[PBEsol] Si diffusion along the Σ7 (321)[-111] symmetric tilt grain boundary in fcc Ir (remark: the same calculation in r2SCAN missed its lab check): E_seg relative to the most stable bulk Ir site (negative = bound) = -0.96 eV